DFT results

r²SCAN+rVV10//rev-vdW-DF2 gives Al(C₂H₅)₃_ads → Al(C₂H₅)₂_ads + C₂H₅_ads on CuAl₂(001) (θ phase, Al termination, 8.2 preadsorbed Cl/nm²) (1.46 nm² of surface per periodic cell) (remark: the same calculation in rev-vdW-DF2 missed its lab check on clean surfaces' barriers; the surface itself rearranges; any barrier to entering the layer is left out) a transition-state energy referenced to the vapor-phase reactant of 0.03 eV.